Computed values

We ran r2SCAN on Ca3AlO (space group Pm-3m) and found that its incompressibility is 55 GPa.
When Ba2CuF6 (space group Cmce) is calculated with r2SCAN+U+rVV10, the G-modulus is 27 GPa and the Young's modulus E is 71 GPa.
We ran DD-r2SCANH with spin-orbit coupling on LiAuGe$_{2}$Cl$_{6}$ (space group R$\bar{3}$, #148) and found that its DD-r2SCANH minimum direct gap minus fundamental gap is 0.10 eV.
We ran PBEsol on Ac$_{4}$Cd$_{3}$In$_{5}$ (space group P3m1, #156) and found that its net magnetization is 0.00 Bohr magnetons per atom.
We ran r2SCAN on PtHfO4 (space group P2/m) and found that its E$_{form}$ is -2.10 eV per atom.
When Na$_{3}$IrB (space group P4/nmm, #129) is calculated with r2SCAN, the second-largest principal plasma energy ħω_p as a fraction of the largest is 1, the integrated solar absorptance A$_{sol}$ of an optically flat surface is 32 %, the visible light transmission (VLT) at 10 nm film thickness is 74 %, the LSPR quality factor −ε′/ε″ (λ = 633 nm) is 1.48, the optical reflectivity at a wavelength of 633 nm is 64 % and the variation of reflectance R with polarisation at 633 nm is 17 points.
When RbTlIn2TeSe3 (space group C2) is calculated with HSE06, the calculated direct band gap is 2.75 eV.
When SrAs (space group P-62m) is calculated with r2SCAN, the G-modulus is 27 GPa and the Young's modulus E is 66 GPa.
We ran r2SCAN+rVV10 on AgInSnSe$_{4}$ (space group I$\bar{4}$, #82) and found that its G-modulus is 14 GPa and its Young's modulus E is 38 GPa.
When Bi4O4TeCl2 (space group I4/mmm) is calculated with r2SCAN, the D$_{calc}$ is 8.46 g/cm3, the energy relative to competing phases is 16 meV atom⁻¹ and the E$_{coh}$ is 3.51 eV per atom.
We ran HSE06 on technetium(III) iodide (TcI$_{3}$) (space group Pmmn, #59) and found that its calculated direct band gap is 1.43 eV.
We ran PBEsol on LiFe$_{2}$Rh$_{3}$O$_{8}$ (space group P4$_{3}$32, #212) (temperature: 300, grain: 50) (remark: without scattering by spins) and found that its lattice thermal conductivity along the most conductive direction at 300 K from the Boltzmann transport equation with PBEsol is 17.38 W/(m K), its PBEsol-BTE mean phonon thermal conductivity at 300 K neglecting phonon-isotope scattering is 17.40 W/(m K), its lattice thermal conductivity along the a axis at 300 K from the Boltzmann transport equation with the PBEsol functional is 17.38 W/(m K), its κ$_{L}$ along b at 300 K (BTE, PBEsol) is 17.38 W/(m K) and its PBEsol phonon thermal conductivity in the c direction at 300 K from the Boltzmann transport equation is 17.38 W/(m K).
We ran r2SCAN on Ba$_{3}$LaSn$_{4}$O$_{12}$ (space group Im$\bar{3}$m, #229) and found that its optical transmission window width above the lowest-energy plasmon is 3.01 eV, its bandwidth of hyperbolic dispersion is 0.00 eV, its chroma C* is 15, its perceptual lightness L* is 25, its a* (CIE 1976 L*a*b*) is -4 and its CIE 1976 colour parameter b* is -14.
We ran r2SCAN on the (10-14) surface of La5NdAl6O18 (space group P321) (remark: 4f levels left out) and found that its ionization potential is 6.44 eV.
When Y$_{2}$ThRu$_{6}$ (space group C2/c, #15) is calculated with r2SCAN, the net magnetization is 0.00 Bohr magnetons per atom.
We ran r2SCAN on Mn$_{2}$Fe$_{3}$Ni$_{3}$ (space group P$\bar{4}$m2, #115) and found that its net magnetization is 2.34 Bohr magnetons per atom.